Simulation summary

[r²SCAN] quartz (SiO2) in P3221, defect pair of a nitrogen-on-oxygen substitution and interstitial hydrogen, defect charge of 0 (remark: such values missed their lab check): initial-state O 1s ΔBE referenced to the defect-free host (1 atom, distance to defect center 3.1 Å, algebraic minimum over 2 nonequivalent sites at that distance) = -0.11 eV, initial-state O 1s core-level shift (CLS, binding-energy scale) from pristine bulk for one atom in the shell 3.1 Å from the defect center, higher in value of the shell's 2 site classes = -0.02 eV, O 1s ΔBE (initial state, defective minus perfect crystal, 2-atom average at 3.2 Å from the defect center) = 0.03 eV
[r²SCAN] ZrHfO4 in Pc, defect pair of a silicon-on-hafnium substitution and interstitial hydrogen, +1 charge state, polar o-phase, Hf and Zr ordered on alternate (001) planes (remark: such values missed their lab check): initial-state O 1s core-level shift ΔEB with respect to the perfect crystal for the atom at 3.0 Å from the defect centre = 0.23 eV, initial-state O 1s core-level shift ΔEB with respect to the perfect crystal for the atom at 3.1 Å from the defect centre = 0.24 eV, initial-state O 1s core-level shift ΔEB with respect to the perfect crystal for the atom at 3.7 Å from the defect centre = 0.12 eV, initial-state O 1s core-level shift ΔEB with respect to the perfect crystal for the atom at 3.8 Å from the defect centre = 0.25 eV, initial-state O 1s core-level shift ΔEB with respect to the perfect crystal for the atom at 3.9 Å from the defect centre = 0.38 eV, initial-state O 1s core-level shift ΔEB with respect to the perfect crystal for the atom at 5.1 Å from the defect centre = 0.29 eV